Simulation summary

Calculations on AgSbSeS [R3m] with r²SCAN+rVV10 yield a conduction-band effective mass parallel to the ab plane of 1.1 m_0 and an electron effective mass along the c axis of 3.8 m_0.
With r2SCAN, we obtain for Ni2BiAs [Pbcm] an absolute value of eQV_zz/h at the arsenic nucleus of 19.1 MHz and a highest-frequency As NQR line of 10.5 MHz.
With r2SCAN, we obtain for C₁₂H₁₂CdN₁₂ [P1̄] a r2SCAN band gap before spin-orbit correction of 4.70 eV.
Calculations on MgZr₂ [R3̄m] with r2SCAN yield a Re(ε) at 633 nm of -4.9 and an imaginary part of the dielectric constant at a wavelength of 633 nm of 25.
With r2SCAN, we obtain for KMgCoH₆ [P312] a 11 component of the elastic stiffness tensor in Voigt notation of 80.9 GPa, a 12 component of the elastic stiffness tensor in Voigt notation of 29.3 GPa, a 13 component of the elastic stiffness tensor in Voigt notation of 14.2 GPa, a 33 component of the elastic stiffness tensor in Voigt notation of 46.8 GPa, a 44 component of the elastic stiffness tensor in Voigt notation of 11.4 GPa and a 15 component of the elastic stiffness tensor in Voigt notation of -5.0 GPa.
Calculations on Na3PuO4(OH)2 [Fdd2] with r²SCAN+U yield a minimum oxygen–hydrogen bond distance d_min of 0.97 Å, a minimum plutonium–oxygen bond distance d_min of 1.89 Å and a minimum sodium–oxygen bond distance d_min of 2.26 Å.
With r2SCAN, we obtain for AgWO4 [P2/c] a me* at 6° from the ab-plane normal of 1.7 m_0, a me* at 6° from a of 3.3 m_0 and a me*[010] of 5.8 m_0.
Calculations on MgNiSn3 [Cmmm] with r2SCAN yield a plasma frequency of 4.63 eV, a vF,rms of 7.64 ×10⁵ m/s, a ρ0 × λ of 18.6 ×10⁻¹⁶ Ω m², a smallest intraband plasma frequency of 3.16 eV, a maximum plasma frequency of 5.50 eV and an electrical resistivity times electron mean free path (ρ·λ) for transport along the best axis of 13.9 ×10⁻¹⁶ Ω m².
Calculations on In₂F₃ [P1̄] with r2SCAN yield a 11 component of the elastic stiffness tensor in Voigt notation of 69.1 GPa, a 12 component of the elastic stiffness tensor in Voigt notation of 34.9 GPa, a 13 component of the elastic stiffness tensor in Voigt notation of 15.6 GPa, a 22 component of the elastic stiffness tensor in Voigt notation of 57.7 GPa, a 23 component of the elastic stiffness tensor in Voigt notation of 24.5 GPa and a 33 component of the elastic stiffness tensor in Voigt notation of 58.2 GPa.
With r2SCAN, we obtain for Ca₂LaAg₂ [P4/mbm] a Re(ε) at 633 nm of -6.5 and an imaginary part of the dielectric constant at a wavelength of 633 nm of 14.
With r2SCAN, we obtain for CdP₆N₁₂H₄ [Cmce] a minimum nitrogen–hydrogen bond distance d_min of 1.02 Å, a minimum phosphorus–nitrogen bond distance d_min of 1.59 Å and a minimum cadmium–nitrogen bond distance d_min of 2.38 Å.
With r2SCAN, we obtain for Sc3Ir2Ga3 [P-62m] a number of electrons in occupied 3d states per Sc atom of 1.8, a centroid of the occupied Sc 3d PDOS (EF = 0) of -2.43 eV, a number of electrons in occupied 5d states per Ir atom of 8.1, a centroid of the occupied Ir 5d PDOS (EF = 0) of -2.80 eV, a number of electrons in occupied 4s states per Ga atom of 1.2 and a centroid of the occupied Ga 4s PDOS (EF = 0) of -6.42 eV.
With r²SCAN+rVV10, we obtain for LiSc3I8 [R-3m] a DOS at EF of 0.26 per eV per atom.
With r2SCAN, we obtain for Zr₂MnGa₈ [P4/mmm] an E_f of -0.39 eV/atom.
With r²SCAN+rVV10, we obtain for C₈H₁₂Br₂O₄ [P2₁/c] a calculated band-gap energy of 4.49 eV.
With r2SCAN, we obtain for Y₂Ti₄Al₃N₃ [C2/c] (remark: metallic, and in good metals electrons carry most of the heat) a ratio of bulk modulus to shear modulus of 1.34, a longitudinal sound velocity of 7.79 km s⁻¹, a speed of sound (transverse waves) of 4.76 km s⁻¹, a mean sound velocity vm of 5.26 km s⁻¹, a Debye temperature θD of 637 K and a κ_min of 1.6 W/m-K.